First-principles data

Intact adsorbed NH3 on AlN(0001) with 75% F coverage relative to the top-layer Al sites (1.00 nm⁻² coverage) was studied in r²SCAN on r²SCAN+rVV10 geometries (remark: the slab has an unscreened polarization field; a bond of the surface opens), where its ΔE_vac relative to the adsorbate-free surface equals 0.35 eV.